Computed values

Ni3TeO6 [R3], -1% biaxial strain in the (0001) plane
functional: SCAN
magnetic moment: 0.2 μB/atom

WMo [Cmmm], -1.5% biaxial strain in the (010) plane
functional: PW91
computed band gap: 0.0 eV

ordered RbGeCl1.5Br1.5 [P-4m2]
functional: GGA-PBEsol
volume: 30 Å³/atom

Na3AsP2H18 [P-3m1], +0.75% biaxial strain in the (10-10) plane
functional: HSE06 hybrid DFT
computed band gap: 0.9 eV

ordered W0.125Mo0.875N [P-6m2], -1% uniaxial strain along [1-100]
functional: GGA-PBEsol
computed band gap: 0.0 eV

Co3Mn2O8 [Cmce]
functional: PBE+U
lattice constant a: 5.701 Å
lattice constant b: 11.33 Å
lattice constant c: 8.333 Å

ordered Cu3Ta0.5Nb0.5Te4 [P-42m]
functional: GGA-PBEsol
lattice constant a: 5.859 Å
lattice constant c: 11.72 Å
density: 6.920 g/cm³
mean distance to the nearest neighbour: 2.584 Å
shortest distance from Nb to its first shell of neighbours: 2.643 Å
longest distance from Nb to its first shell of neighbours: 2.933 Å

Y2PF3 [Cmmm], at 4 GPa
functional: GGA-PBEsol
electron effective mass: 0.87 m_e

TiSi2O6 [C2]
functional: GGA-PBE
computed smallest direct gap: 4.219 eV

CoPtPAs [Pmm2]
functional: MACE-MPA-0 (machine-learned potential)
volume: 15 Å³/atom

BiSbS3, sheet
functional: HSE06@PBE
remark: doubtful
electron affinity: 5.0 eV

wurtzite ZnSe
functional: DFT-LDA
computed band gap: 1.1 eV
experimental value: band gap 2.8 eV (wurtzite, 0 K, direct)